Calculated properties

compound	space group	case	method	result
V3SnC2	P6_3/mmc, no. 194	-	r2SCAN meta-GGA	electron-phonon resistivity at 300 K 40.5 μΩ-cm
B2CSe	I-42d, no. 122	-	DD-r²SCANH	computed Eg (direct) 1.720 eV
Ba2CdO3	C2/c, no. 15	with the lattice vectors of Ba2ZnO3	r2SCAN meta-GGA	computed Eg (direct) 2.830 eV
LaZrAg2Sb2	P-3m1	-	HSE06 hybrid DFT	ΔHf -0.56 eV/atom